DFT results

crystal  space group  system  theory  result
NaDySe2  R-3m  holes  HSE06  Seebeck coefficient α for a doping density of 1e+18/cm³ at room temperature 534 uV/K; Seebeck coefficient α for a doping density of 1e+19/cm³ at room temperature 338 uV/K; Seebeck coefficient α for a doping density of 1e+20/cm³ at room temperature 163 uV/K; Seebeck coefficient α for a doping density of 1e+21/cm³ at room temperature 71 uV/K
BiInS2  C2/m  electrons  HSE06 with spin–orbit coupling  Seebeck coefficient α for a doping density of 1e+18/cm³ at 900 K 23 uV/K; Seebeck coefficient α for a doping density of 1e+19/cm³ at 900 K 21 uV/K; Seebeck coefficient α for a doping density of 1e+20/cm³ at 900 K 4 uV/K; Seebeck coefficient α for a doping density of 1e+21/cm³ at 900 K -74 uV/K